Calculations on CCCCC(ads) → CCC(ads) + C2(ads) on Ru(10-15) with harmonic transition-state theory on RPBE//rev-vdW-DF2 yield a log10 of the rate constant of the forward reaction in s⁻¹ at 200 °C of 5.1, a log10 of the rate constant of the forward reaction in s⁻¹ at 300 °C of 6.6, a log10 of the rate constant of the forward reaction in s⁻¹ at 400 °C of 7.7 and a log10 of the reverse rate constant in s⁻¹ at 300 °C, per site at unit coverages of -1.8.
With harmonic transition-state theory on rev-vdW-DF2, we obtain for the reaction MoCpCl2* → MoCpCl* + Cl* on Mo(110) (remark: this method missed its lab check on barriers; the saddle has no imaginary mode on a rigid slab; the saddle is mainly another motion than the bond's breaking) a log10 of the rate constant of the forward reaction in s⁻¹ at 200 °C of 10.0, a log10 of the rate constant of the forward reaction in s⁻¹ at 300 °C of 10.3, a log10 of the rate constant of the forward reaction in s⁻¹ at 400 °C of 10.6 and a log10 of the reverse rate constant in s⁻¹ at 300 °C, per site at unit coverages of 3.5.